compound  space group  system  method  remark  density of states within about 0.2 eV of the Fermi energy [states/eV per atom]
Si2CGe  R3m  (11-20)-oriented surface, d_slab = 8.8 Å  PBEsol  -  0.275
Cu  -  (110)-oriented film, ~10 Å thick  LDA  doubtful  0.311